Simulation summary

We ran r2SCAN+rVV10 on rubidium beryllium chloride (Rb$_2$BeCl$_4$) [#11] and found that its mean Rb Bader volume is 27.4 Å3, its mean Be Bader volume is 1.8 Å3 and its mean Cl Bader volume is 33.5 Å3.
We ran DFT-r2SCAN on Ba2CuTaO6 [Fm-3m] and found that its mean Ba Bader volume is 20.6 Å3, its mean Cu Bader volume is 8.0 Å3, its mean Ta Bader volume is 8.9 Å3 and its mean O Bader volume is 12.2 Å3.
When cesium thallium silver chloride (CsTlAg$_2$Cl$_4$) [#23] is calculated with r2SCAN+rVV10, the mean Cs Bader volume is 33.5 Å3, the mean Tl Bader volume is 31.2 Å3, the mean Ag Bader volume is 24.4 Å3 and the mean Cl Bader volume is 29.9 Å3.
We ran DFT-r2SCAN on potassium thallium indium fluoride (KTl$_2$InF$_6$) [#14] and found that its mean K Bader volume is 18.8 Å3, its mean Tl Bader volume is 30.4 Å3, its mean In Bader volume is 11.1 Å3 and its mean F Bader volume is 16.1 Å3.
When La2Co12As7 [P-6] is calculated with DFT-r2SCAN, the mean La Bader volume is 19.1 Å3, the mean Co Bader volume is 11.7 Å3 and the mean As Bader volume is 16.6 Å3.
We ran DFT-r2SCAN on calcium silver gold silicide (CaAgAuSi$_2$) [#119] and found that its mean Ca Bader volume is 13.8 Å3, its mean Ag Bader volume is 19.5 Å3, its mean Au Bader volume is 24.1 Å3 and its mean Si Bader volume is 18.5 Å3.
When tantalum ditelluride [#12] is calculated with r2SCAN+rVV10, the mean Ta Bader volume is 15.6 Å3 and the mean Te Bader volume is 33.5 Å3.
When thallium titanium fluoride (TlTiF$_5$) [#74] is calculated with DFT-r2SCAN, the mean Tl Bader volume is 29.6 Å3, the mean Ti Bader volume is 6.5 Å3 and the mean F Bader volume is 15.7 Å3.
When the La-Ag-In compound La$_2$Ag$_{15}$In$_2$ [#166] is calculated with DFT-r2SCAN, the mean La Bader volume is 23.9 Å3, the mean Ag Bader volume is 19.6 Å3 and the mean In Bader volume is 21.6 Å3.
We ran DFT-r2SCAN on tetragonal perovskite barium metaplumbate and found that its mean Ba Bader volume is 23.2 Å3, its mean Pb Bader volume is 13.3 Å3 and its mean O Bader volume is 14.1 Å3.
We ran DFT-r2SCAN on Nb4Rh3Ir [Pmmm] and found that its mean Nb Bader volume is 13.4 Å3, its mean Rh Bader volume is 17.6 Å3 and its mean Ir Bader volume is 19.2 Å3.
When KCrP$_2$Se$_7$ [#5] is calculated with r2SCAN+rVV10, the mean K Bader volume is 23.8 Å3, the mean Cr Bader volume is 10.8 Å3, the mean P Bader volume is 15.1 Å3 and the mean Se Bader volume is 32.9 Å3.
When lithium thallium yttrium chloride (LiTlY$_2$Cl$_8$) [#10] is calculated with r2SCAN+rVV10, the mean Li Bader volume is 4.1 Å3, the mean Tl Bader volume is 30.0 Å3, the mean Y Bader volume is 14.3 Å3 and the mean Cl Bader volume is 33.6 Å3.
When Sm$_4$O$_4$Se$_3$ [#38] is calculated with DFT-r2SCAN, the mean Sm Bader volume is 16.5 Å3, the mean O Bader volume is 13.9 Å3 and the mean Se Bader volume is 29.8 Å3.
We ran DFT-r2SCAN on Rh2ZnSi [P4/mmm] and found that its mean Rh Bader volume is 15.9 Å3, its mean Zn Bader volume is 11.2 Å3 and its mean Si Bader volume is 8.8 Å3.
When CuC$_{32}$N$_8$Cl$_{16}$ [#12] is calculated with r2SCAN+rVV10, the mean Cu Bader volume is 11.7 Å3, the mean C Bader volume is 8.0 Å3, the mean N Bader volume is 13.2 Å3 and the mean Cl Bader volume is 27.9 Å3.
When Y16Ru5In14 [P2/m] is calculated with DFT-r2SCAN, the mean Y Bader volume is 17.4 Å3, the mean Ru Bader volume is 27.1 Å3 and the mean In Bader volume is 32.1 Å3.
When the Ti-W-Ir compound Ti$_5$WIr$_4$ [#123] is calculated with DFT-r2SCAN, the mean Ti Bader volume is 9.0 Å3, the mean W Bader volume is 20.6 Å3 and the mean Ir Bader volume is 21.2 Å3.
When RuAgP [P4/nmm] is calculated with DFT-r2SCAN, the mean Ru Bader volume is 14.7 Å3, the mean Ag Bader volume is 17.7 Å3 and the mean P Bader volume is 14.6 Å3.
When Bi$_2$Cu(SeO$_3$)$_4$ [#14] is calculated with r2SCAN+U, the mean Bi Bader volume is 17.7 Å3, the mean Cu Bader volume is 10.5 Å3, the mean Se Bader volume is 16.7 Å3 and the mean O Bader volume is 14.7 Å3.
We ran r2SCAN+rVV10 on LaThN$_2$I [#11] and found that its mean La Bader volume is 22.4 Å3, its mean Th Bader volume is 22.5 Å3, its mean N Bader volume is 16.7 Å3 and its mean I Bader volume is 49.4 Å3.
When the Y-Co-Zn compound Y$_6$CoZn [#139] is calculated with DFT-r2SCAN, the mean Y Bader volume is 26.7 Å3, the mean Co Bader volume is 30.5 Å3 and the mean Zn Bader volume is 30.1 Å3.
We ran DFT-r2SCAN on silver titanium tin sulfide (Ag$_2$TiSnS$_4$) [#31] and found that its mean Ag Bader volume is 21.8 Å3, its mean Ti Bader volume is 10.5 Å3, its mean Sn Bader volume is 25.2 Å3 and its mean S Bader volume is 28.0 Å3.
When lanthanum nickel aluminum silicide (La$_2$NiAl$_6$Si$_4$) [#166] is calculated with DFT-r2SCAN, the mean La Bader volume is 23.1 Å3, the mean Ni Bader volume is 29.9 Å3, the mean Al Bader volume is 8.8 Å3 and the mean Si Bader volume is 33.3 Å3.